First-principles data

At the DFT (PBEsol) level, neutral Pt$_\text{i}$ in Sr$_3$Pt$_4$Al$_4$ intermetallic in I-42m, no. 121 (33-atom cell, from the pure elements) shows a formation enthalpy of 0.34 eV.
According to EV93, Sb$_\text{Mg}$ in MgZn$_2$WN$_4$ (magnesium zinc tungsten nitride) in I-42m, no. 121 (1 in 5) has a M$_{tot}$ per cell of 0.996 μB and a maximum local spin moment of 0.206 μB.
At the DFT (PBEsol) level, Pt$_3$ZnPb$_2$ intermetallic in Cmcm, no. 63 shows a mean atomic volume of 19.7 A^3/atom.
According to r2SCAN meta-GGA, YAsSe(010) surface in Pnma, no. 62 (5.8 Å film) has a γ$_{surf}$ of 1.37 J/m2.